First-principles data

[HSE06 ΔSCF on r²SCAN+rVV10 geometries] amorphous SiO2 surface at a coverage of 4.1 OH per nm², C atom (in C2H5Al; bonded to 2 H, C and Al) of the adsorbed product of the step O-H* + O-AlEt2* → (O)2AlEt* + C2H6 (earlier: AlEt3 monomer binds at O-H and loses Et as C2H6), coverage = 0.69/nm2 (remark: its lab check passed, but had no case like this; one small patch, and a learned potential made the glass; the surface is metastable, as it has a lower form; the product may have lower forms): C 1s XPS binding energy referred to the vacuum level of the surface before adsorption and calibrated to a single measured peak = 290.15 eV